First-principles data

## HfRe2S3Se2Te [Cm]
r2SCAN+rVV10 results
remark: doubtful: the cell and its end members may not have kept one structure
mixing energy relative to Hf3S3Se2Te and Re3S3Se2Te in the Cm structure: -99.89 meV/atom